DFT results

compound	space group	case	theory	remark	result
osmium disilicide	Fm-3m	lattice fixed to that of FeSi2	DFT-r2SCAN	-	density of states within about 0.2 eV of the Fermi level 0.498 states/eV per atom; mean Fermi velocity 7.871 10⁵ m/s
Cu3Au-type Pt3Ni	-	-	DFT-PBEsol	-	density of states within about 0.2 eV of the Fermi level 1.579 states/eV per atom; mean Fermi velocity 2.970 10⁵ m/s; largest spin moment on one atom 0.733 μB
cubic Laves phase ZrNi2	-	-	r2SCAN+rVV10	-	density of states within about 0.2 eV of the Fermi level 0.926 states/eV per atom
TiRu3C	Pm-3m	lattice fixed to that of ZrRu3C	SOGGA	-	density of states within about 0.2 eV of the Fermi level 0.287 states/eV per atom
RuPt7	Fm-3m	-	DFT-r2SCAN	-	density of states within about 0.2 eV of the Fermi level 1.535 states/eV per atom
Hg4S2SeTe	C2/m	lattice fixed to that of Pb4S2SeTe	TM	doubtful: a control may not isolate what it is meant to, or may not be quite as described	density of states within about 0.2 eV of the Fermi level 0.272 states/eV per atom
BaZn2GeAl	I4mm	lattice fixed to that of BaZn2GeSi	vdW-DF3-opt2	-	density of states within about 0.2 eV of the Fermi level 0.365 states/eV per atom
Rh3Al5	P4mm	-	DFT-PBEsol	-	density of states within about 0.2 eV of the Fermi level 0.472 states/eV per atom; shear modulus (Hill average) 65.78 GPa; Young's modulus (Hill average) 168.5 GPa; elastic constant C11 270.8 GPa; elastic constant C12 41.50 GPa; elastic constant C13 87.94 GPa
SrAu2ZnGa	I-4m2	-	DFT-r2SCAN	-	density of states within about 0.2 eV of the Fermi level 0.436 states/eV per atom; Drude plasma energy (mean over directions) 5.589 eV; Drude plasma energy (in the basal plane) 6.247 eV; Drude plasma energy (along c) 3.959 eV; resistivity times mean free path, ρλ (mean over directions) 12.98 10⁻¹⁶ Ω m²; resistivity times mean free path, ρλ (in the basal plane) 10.14 10⁻¹⁶ Ω m²
YNi2GeP	I4mm	-	rSCAN	-	density of states within about 0.2 eV of the Fermi level 0.428 states/eV per atom
YCu6Sb	P4/mmm	-	DFT-r2SCAN	-	density of states within about 0.2 eV of the Fermi level 0.448 states/eV per atom
ScInO	R-3m	-	DFT-PBEsol	-	density of states within about 0.2 eV of the Fermi level 0.355 states/eV per atom; Drude plasma energy (mean over directions) 4.536 eV; Drude plasma energy (in the basal plane) 5.407 eV; Drude plasma energy (along c) 1.803 eV; resistivity times mean free path, ρλ (mean over directions) 16.82 10⁻¹⁶ Ω m²; resistivity times mean free path, ρλ (in the basal plane) 13.06 10⁻¹⁶ Ω m²
Ti2HfMoC4	P2/m	on the lattice of Ti2WMoC4	DFT-HSE06	-	density of states within about 0.2 eV of the Fermi level 0.286 states/eV per atom
Zr2FeIn	P4/mmm	-	PBEsol+SOC	-	density of states within about 0.2 eV of the Fermi level 0.814 states/eV per atom; largest spin moment on one atom 1.007 μB; largest orbital moment on one atom, in size 0.023 μB
Ti2WNbC4	P4mm	-	OFR2	-	density of states within about 0.2 eV of the Fermi level 0.360 states/eV per atom
TiFe2Co2Au	Imm2	+2% biaxial strain in the (001) plane, other dimensions held	MVS	doubtful	density of states within about 0.2 eV of the Fermi level 0.661 states/eV per atom; spin polarisation near the Fermi level -33.83 %; largest spin moment on one atom 2.853 μB
NiCo2Ga3	P4/mmm	-	DFT-PBEsol	-	density of states within about 0.2 eV of the Fermi level 0.525 states/eV per atom; shear modulus (Hill average) 65.64 GPa; Young's modulus (Hill average) 176.8 GPa; elastic constant C11 261.6 GPa; elastic constant C12 141.8 GPa; elastic constant C13 178.4 GPa
Ti4CuAl5	P-6m2	-	DFT-r2SCAN	-	density of states within about 0.2 eV of the Fermi level 0.862 states/eV per atom
Li2BaBiP	I4mm	-	optB86b-vdW	-	density of states within about 0.2 eV of the Fermi level 0.149 states/eV per atom
LaZnSi	P-6m2	-	DFT-HSE06	-	density of states within about 0.2 eV of the Fermi level 0.510 states/eV per atom; mean Fermi velocity 4.572 10⁵ m/s
Ni5ZnSe	P4/mmm	-	TM	doubtful: the average over energy may be far from the value at the Fermi level itself, and can even change the other way	density of states within about 0.2 eV of the Fermi level 0.459 states/eV per atom
VRuO4	Cmmm	-	mBEEF	doubtful: the cells may be in different spin or electronic states, so their differences needn't come from the stated change	density of states within about 0.2 eV of the Fermi level 0.558 states/eV per atom
LaCu2Ga3	P6/mmm	-0.8% biaxial strain in the (10-10) plane	DFT-r2SCAN	-	density of states within about 0.2 eV of the Fermi level 0.285 states/eV per atom; energy relative to the unstrained cell 1.306 meV/atom; mean in-plane stress, positive in tension -1.429 GPa
NbCr2C2	R-3m	-	HISS	doubtful: the cell isn't fully relaxed	density of states within about 0.2 eV of the Fermi level 0.553 states/eV per atom